First-principles data

Al4Pt in R-3m, rhombohedral by EAM (force field) (remark: doubtful: it relaxed to a cell whose proportions differ from the given one's by over 8%) => bulk elastic modulus 101 GPa
Ge4La2Mn2NiPd in C222, orthorhombic by LDA (remark: doubtful: it includes the strain energy of another functional's geometry) => energy of mixing ΔE_mix (reference states: LaPdMnGe2 and LaNiMnGe2, both in space group I-4m2) -4.485 meV atom⁻¹
LiS3V in Cm, monoclinic by r²SCAN => ε_s 8.6
La2MgO6Si in I4/m, tetragonal, +1.2% biaxial strain parallel to (001) by HSE06 => calculated energy band gap 5.09 eV
RbCaSbI6 in P312 by PET-OMAD-S (machine-learned potential) => elastic constant C44 3.95 GPa, Poisson's ratio (Voigt–Reuss–Hill average) 0.327, v_L (polycrystal) 1.856 km/s, polycrystalline shear wave velocity 0.941 km/s, Θ_D (elastic) 87.36 K
Cd3S2Se4Zn3 in P3m1, trigonal, +1.6% [1-100] uniaxial strain by PET-OMat-S (machine-learned potential) => lowest optical phonon frequency at Γ (imaginary shown as negative) 25.70 1/cm
ordered PdNi2Zn0.5Cd2.5 in I4/mmm, tetragonal, at a pressure of 6 GPa by r²SCAN (remark: without LO-TO splitting) => maximum zone-center phonon frequency (no LO-TO splitting) 251 1/cm
Bi2O6W in Aea2, orthorhombic, at a pressure of 2 GPa by DD-PBE0+SOC => calculated lowest direct band-gap energy E_dir 3.258 eV
PSc2Se in P63/mmc, hexagonal by HSE06 => DOS near E_F (about ±0.2 eV) 0.379 states/eV per atom
FNa3Te in Pm-3m, cubic, at a pressure of 6 GPa by r²SCAN => lowest optical phonon frequency at Γ (imaginary shown as negative) 141.7 1/cm, direction-averaged optical dielectric constant 3.718, zero-frequency electronic refractive index (directional average) 1.928, double refraction (n_e − n_o) 0.000
Al2Ga3N4P in R3m, rhombohedral, +0.5% biaxial strain parallel to (10-10) by PET-OMAD-S (machine-learned potential) => E_strained − E_unstrained 0.595 meV atom⁻¹, average in-plane stress (σ_xx + σ_yy)/2 (tensile > 0) 1.500 GPa
C4NbSiV2 in P3m1, trigonal by mBEEF => E_form 0.06 eV/atom
Cs2GeP2 in Ibam by HSE06 => calculated lowest direct band-gap energy E_dir 2.399 eV
AlF5KRb in Pmmm, orthorhombic by PBEsol => ε_s 5.9
Ga2AsPSe6Te2 in P1 by r2SCANh+SOC => calculated energy band gap 1.14 eV
AgCuSiTe4Zn in I-4, tetragonal by r²SCAN => calculated lowest direct band-gap energy E_dir 0.446 eV
C2TaV in P4/mmm, tetragonal by r2SCAN+rVV10 (remark: doubtful: it includes the strain energy of another functional's geometry) => energy of mixing ΔE_mix (reference states: TaC and VC, both in space group Fm-3m) 49.34 meV atom⁻¹
CoGaMn2 in F-43m, cubic by WC (remark: doubtful: it includes the strain energy of another functional's geometry) => E_form 0.02 eV/atom
Cu2GeHgSe2Te2 in Fmm2, orthorhombic, +0.8% biaxial strain parallel to (010) by vdW-DF3-opt2 => DOS near E_F (about ±0.2 eV) 0.119 states/eV per atom
S3SeTe3Y4 in C2, monoclinic by PBEsol => ω_max(Γ) of the simulation cell 315.8 1/cm
CuPt-ordered GaP0.5As0.5 by HSE06 => calculated lowest direct band-gap energy E_dir 1.891 eV [observed: GaP0.5As0.5 (alloy, F-43m): smallest direct gap = 2.04 eV (polycrystal, 1e+17 carriers per cm³, 300 K, electroreflectance)]
MgN2Ti in R-3m, rhombohedral by r²SCAN => atomic volume 9.8 Å³ per atom
S2Se2Te2Zr3 in C2/m, monoclinic by r2SCAN+D3(BJ) => atomic volume 27.0 Å³ per atom
SSeSi in I212121, orthorhombic by PBEsol => bulk elastic modulus 25 GPa